Computed values

Task: estimate the r2SCAN meta-GGA result for a neutral vacant Te site in trigonal ZrTiSe3Te (space group P3m1, trigonal) (54-atom supercell, elemental reference states) (remark: doubtful: it includes the strain energy of another functional's geometry).
Answer: E_f 1.74 eV

Task: estimate the rVV10 result for a neutral Ta vacancy (site 1 of 4) in Ta4MoSe10 (space group Cm) (45-atom cell, from the pure elements) (remark: doubtful: it relaxed to a cell whose proportions differ from the given one's by over 8%).
Answer: E_f 3.70 eV

Task: estimate the r2SCAN-L result for neutral antisite As on the Se sublattice in monoclinic AsSeCl (space group C2/m, monoclinic) (36-atom supercell, elemental reference states) (remark: doubtful: it includes the strain energy of another functional's geometry).
Answer: E_f 1.04 eV

Q: What does GGA-PBEsol give for a neutral vacant S site (site 2 of 2) in triclinic AuSbS2 (space group P-1, triclinic) (32-atom supercell, elemental reference states) (remark: doubtful: it includes the strain energy of another functional's geometry)?
A: The E_f is 1.33 eV.

Task: estimate the HSE06 hybrid DFT result for a neutral vacant Ge site in tetragonal lanthanum zinc gallium germanide LaZn2GaGe (space group P4/nmm, tetragonal) (40-atom supercell, elemental reference states) (remark: doubtful: it includes the strain energy of another functional's geometry).
Answer: E_f 1.53 eV

Task: estimate the HSE06 hybrid DFT result for a neutral vacant Pd site (13-fold site) in tetragonal intermetallic MgPd5Zn2 (space group I4/mmm, tetragonal) (32-atom supercell, elemental reference states) (remark: doubtful: it includes the strain energy of another functional's geometry).
Answer: E_f 1.69 eV

Q: What does r2SCAN meta-GGA give for a neutral Se-on-Bi antisite in KP2BiSe6 (space group P21) (40-atom cell, from the pure elements)?
A: The E_f is 2.38 eV.

Q: What does r2SCAN meta-GGA give for a neutral vacant In site (site 5 of 5) in monoclinic In5Al3PSb7 (space group Pm, monoclinic) (32-atom supercell, elemental reference states) (remark: doubtful)?
A: The E_f is 2.48 eV.

Task: estimate the r2SCAN+rVV10 result for a neutral interstitial Li atom in orthorhombic Al5As4Sb (space group Imm2, orthorhombic) (30-atom supercell, elemental reference states).
Answer: E_f 0.44 eV

Task: estimate the GGA-PBEsol result for a neutral Pd vacancy in Ir2PdSi2 (space group P4/mbm) (40-atom cell, from the pure elements).
Answer: E_f 0.92 eV

Q: What does GGA-PBEsol give for neutral antisite In on the Sb sublattice (site 3 of 4) in monoclinic In5AsSb4 (space group Cm, monoclinic) (30-atom supercell, elemental reference states) (remark: doubtful)?
A: The E_f is 1.30 eV.

Task: estimate the DFT-LDA result for a neutral vacant Bi site in hexagonal intermetallic SrAuBi (space group P6_3mc, hexagonal) (24-atom supercell, elemental reference states) (remark: doubtful: it includes the strain energy of another functional's geometry).
Answer: E_f 2.41 eV

Q: What does GGA-PBEsol give for neutral antisite S on the Se sublattice (next to 4 Zn) in orthorhombic Cd2Zn3S2Se3 (space group Imm2, orthorhombic) (30-atom supercell, elemental reference states)?
A: The E_f is -0.25 eV.

Task: estimate the r2SCAN meta-GGA result for a neutral vacant Mo site (site 1 of 7) in orthorhombic intermetallic Ti3Mo13 (space group Amm2, orthorhombic) (32-atom simulation cell, Ti-rich chemical potentials).
Answer: E_f 3.41 eV

Task: estimate the GGA-PBEsol result for a neutral vacant Sb site (next to 6 Sb) in orthorhombic tin antimonide SnSb3 (space group Pmm2, orthorhombic) (32-atom simulation cell, Sn-rich chemical potentials) (remark: doubtful: it relaxed to a cell whose proportions differ from the given one's by over 8%).
Answer: E_f 1.08 eV

Q: What does DFT-LDA give for a neutral vacant I site in tetragonal Cs2NbCl4I2 (space group I4/mmm, tetragonal) (36-atom supercell, elemental reference states) (remark: doubtful: it includes the strain energy of another functional's geometry)?
A: The E_f is 2.45 eV.